According to r2SCAN+rVV10, a shorted capacitor of wurtzite GaN (0001) between V(110) electrodes (8 cation planes thick, bcc V strained to fit the film, single domain, planes counted from the interface that the polarization points away from) (remark: not checked against measurements; an interface reacted) has an out-of-plane polar cation–anion displacement in cation layer 7 of 0.67 Å and an out-of-plane polar cation–anion displacement in cation layer 8 of -0.43 Å. At the r2SCAN+rVV10 level, a shorted capacitor of tetragonal (P4mm) PbTiO3 (001) between Cr(001) electrodes (16 cation planes thick, ending in TiO2 below and PbO above, bcc Cr strained to fit the film, abrupt single-domain model, polarized toward the top interface, planes counted from the interface that the polarization points away from) (remark: not checked against measurements) shows an out-of-plane polar cation–anion displacement in cation layer 7 of 0.32 Å, an out-of-plane polar cation–anion displacement in cation layer 8 of 0.43 Å, an out-of-plane polar cation–anion displacement in cation layer 9 of 0.32 Å, an out-of-plane polar cation–anion displacement in cation layer 10 of 0.43 Å, an out-of-plane polar cation–anion displacement in cation layer 11 of 0.32 Å and an out-of-plane polar cation–anion displacement in cation layer 12 of 0.43 Å.